wurtzite ZnO [P63mc], interstitial O, charge 0, C1 but nearly Cs symmetry | HSE06 at r2SCAN's lattice | bond length O-O (at the defect) 1.433 Å
alpha-quartz silica, Oᵢ, C1 geometry, q = 0 | HSE06 at r2SCAN's lattice | bond length O-O (at the defect) 1.441 Å
α-alumina [R3̄c], (Oᵢ + Cl(O)) complex, C1 geometry, q = +1 | RPBE at r2SCAN's lattice (remark: the structure may be metastable in r2SCAN) | bond length O-O (at the defect) 1.426 Å
bixbyite In2O3 [Ia-3], interstitial O next to interstitial O, charge 0, C1 symmetry | PBEsol at r2SCAN's lattice | bond length O-O (the shortest at the defect) 1.476 Å | bond length O-O (the 2nd shortest at the defect) 1.480 Å
monoclinic HfO2 [P21/c], Si on Hf's site next to interstitial O, charge 0, at a 4-fold site of O, C1 symmetry | RPBE at r2SCAN's lattice | bond length O-O (at the defect) 1.447 Å | mean distance from Si to 2 O neighbours (for the defect's Si) 1.713 Å